Calculated properties

gaseous RuH2F, name: fluorodihydridoruthenium by binary-encounter-Bethe (BEB) theory on Hartree-Fock orbitals with an ωB97M-V threshold (remark: not checked against measurements; a species has a lower, rearranged form) => total electron impact ionisation cross-section at 10 eV 0.0235 Å², total electron impact ionisation cross-section at 12 eV 0.128 Å², total electron impact ionisation cross-section at 15 eV 0.755 Å², total electron impact ionisation cross-section at 20 eV 2.22 Å²